Computed values

crystal & case & method & remark & ¹¹⁵In nuclear quadrupole coupling constant (C_Q) [MHz] \\
\hline
low-density amorphous InGaZnO4 (5.53 g/cm³) & In atom (bonded to 5 O; 2.71 Å from the defect) at an O vacancy holding one H (charge -1; as H on metal; the missing O was bonded to 3 In and 1 Ga; nearest metals Ga at 1.9 Å, In at 2.6 Å, In at 2.7 Å, In at 3.1 Å and Ga at 3.2 Å) & HSE06 on r2SCAN geometries & such values missed their lab check, which had only other elements; a learned potential made the glass; metals trap two of the electrons, and in HSE06 such forms are almost never as stable as charge +1; includes a lasting rearrangement of the glass & -276 \\